Computed values

Q: What does DFT-LDA give for La4Ni2Zn2BC [I4/mmm, no. 139] (remark: doubtful: the cell and its end members may not have kept one structure)?
A: The ΔE_mix vs. P4/mmm La2NiZnC and P4/mmm La2NiZnB is -8.124 meV atom⁻¹.